DFT results

1. h-boron nitride (#194), boron–nitrogen defect pair (B(N)–N(B)), q=-1, S=1/2, approx. C1, expt. lattice: DD-PBE0 on HSE06 geometries (remark: this charge is never the stable one) total net spin on boron atoms 0.89 electrons, total net spin on nitrogen atoms 0.11 electrons
2. 4H-silicon carbide (#186), boron–sulfur defect pair (B(Si)–S(C)), 4H, charge 0, S=1/2, C_h and Si_h sites, nearly Cs-symmetric: PBEsol on HSE06 geometries (remark: the cell is far too small for this state; sensitive to the k-mesh) total net spin on boron atoms 0.00 electrons, total net spin on carbon atoms 0.28 electrons, total net spin on sulfur atoms 0.02 electrons, total net spin on silicon atoms 0.70 electrons